Simulation summary

Formula	Case	Functional	Remark	Result
gas-phase reaction Al(NMe2)3 + H2S → Al(NMe2)2(SH) + HNMe2	-	CCSD(T)//PBE0-D3(BJ)	not checked against measurements	enthalpy of reaction at 298 K -25.8 kJ/mol
the gas-phase oxidative addition CuCl + HCl → CuHCl2	-	CCSD(T)//ωB97X-D3(BJ)	the same calculation in ωB97M-V missed its lab check on transition metals' reaction enthalpies; a large T1 diagnostic; a species has a lower, rearranged form; a species is a high-lying triplet, not what would really form	ΔH_rxn at 298 K 194.3 kJ/mol
the gas-phase reaction Cu(dmap)2 → CuH(dmap) + CH3N(CH3)CH2C(CH3)O	dmap: 1-dimethylamino-2-propoxide	PBE0-D3(BJ)	not checked against measurements	enthalpy of reaction at 298 K 196.6 kJ/mol; ΔrS at 298 K, 1 bar 226 J/(mol K)
gas-phase reaction C2H2 → CHC + H	-	ωB97M-V//PBE0-D3(BJ)	-	enthalpy of reaction at 298 K 570.3 kJ/mol
the gas-phase reaction Al(CH3CH(CH2)CH3)2I → AlH(CH3CH(CH2)CH3)I + CH3C(CH2)CH3	-	RPBE//PBE0-D3(BJ)	the same calculation in ωB97M-V missed its lab check	enthalpy of reaction at 298 K 71.6 kJ/mol
exchange reaction TaF₅(g) + BH₃(g) → TaHF₄(g) + BH₂F(g)	-	PBE0-D3(BJ)//ωB97X-D3(BJ)	not checked against measurements	ΔH_rxn at 298 K 18.8 kJ/mol
gas-phase reaction Al(N(CH3)2)2(CH3O) → Al(N(CH3)2)(CH3O) + N(CH3)2	-	r2SCAN-D4//PBE0-D3(BJ)	not checked against measurements	enthalpy of reaction at 298 K 346.2 kJ/mol
gas-phase silylation reaction SiHCl₃ + SiH₂Cl₂ → SiHCl₂SiHCl₂ + HCl	-	PBE0-D3(BJ)//ωB97X-D3(BJ)	not checked against measurements	ΔH_rxn at 298 K 88.6 kJ/mol
gas-phase reaction W(OEt)6 + NH3 → W(NH2)(OEt)5 + EtOH	-	ωB97M(2)//PBE0-D3(BJ)	not checked against measurements	enthalpy of reaction at 298 K 52.7 kJ/mol
the gas-phase reaction Si3H8 → SiH3SiH2 + SiH3	-	ωB97M(2)//PBE0-D3(BJ)	not checked against measurements	enthalpy of reaction at 298 K 315.4 kJ/mol
gas-phase reaction HfCl₄ + HCOOH → Hf(HCOO)Cl₃ + HCl	-	PW6B95-D3(BJ)//ωB97X-D3(BJ)	the same calculation in ωB97M-V missed its lab check on transition metals' reaction enthalpies	ΔH_rxn at 298 K -1.0 kJ/mol
gas-phase reaction ZnMe(OiPr) → ZnHMe + Me2CO	-	CCSD(T)//PBE0-D3(BJ)	not checked against measurements	enthalpy of reaction at 298 K 101.9 kJ/mol